Calculated properties

formula; system; theory; remark; FS energy referenced to the separated reactants, neutral site and gas-phase NH3 [eV]
intact Al–O bond close to the Al2O3/In0.5Ga0.5As(001) interface with As termination; 1.0 Å into the amorphous Al2O3 from interface 1, the upper As-terminated (001) face of In0.5Ga0.5As against Al2O3, total charge 0, reaction: Al-O + NH3 → Al-NH2 + H-O; hybrid DFT (HSE06); "one path at one site in one model; the bonds that change differ from those named; an end point may not be fully relaxed; the products have a lower arrangement; not checked against measurements"; 2.12